crystal & case & functional & calculated E_gap (at the transition state) [eV] \\
\hline
HfO2 in space group Pca2₁ (No. 29) & (011) film, +2% biaxial strain, lowest-barrier unconstrained switching path found, 32 f.u. & HSE06 on r2SCAN+rVV10 geometries & 6.1 \\